Sr3V2O8 [R-3m], +2% biaxial strain in the (10-10) plane | LDA (remark: doubtful) | average electron effective mass: 1.79 m0
Sn6SSeTe4 [P-3m1] | vdW-DF2 | average electron effective mass: 0.13 m0